DFT results

When monoclinic titania (C2/m, No. 12) (in the unit cell of ZrO2) is calculated with DFT (r2SCAN), the average nearest-neighbor distance ⟨dNN⟩ is 1.917 Å and the mean distance d_avg of the 6 nearest atoms from the Ti site is 2.086 Å.
We ran DFT (r2SCAN) on tetragonal NbPt (P4/mmm, No. 123) (in the unit cell of NbRh) and found that its average nearest-neighbor distance ⟨dNN⟩ is 2.786 Å and its mean distance d_avg of the 12 nearest atoms from the Pt site is 2.808 Å.
We ran DFT (r2SCAN) on tetragonal MoGeAs (P4/nmm, No. 129) (in the unit cell of NbGeAs) and found that its average nearest-neighbor distance ⟨dNN⟩ is 2.657 Å and its mean distance d_avg of the 9 nearest atoms from the Mo site is 2.736 Å.
When hexagonal Rh3Al (P63/mmc, No. 194) (in the unit cell of Rh3In) is calculated with DFT (r2SCAN), the average nearest-neighbor distance ⟨dNN⟩ is 2.765 Å and the mean distance d_avg of the 12 nearest atoms from the Al site is 2.774 Å.